formula; space group; method; remark; energy of mixing from YOF and LaOF in the P4/nmm structure [meV/atom]
tetragonal LaYO2F2; No. 99; RPA@r2SCAN; doubtful: the cell and its end members may not have kept one structure; 29.19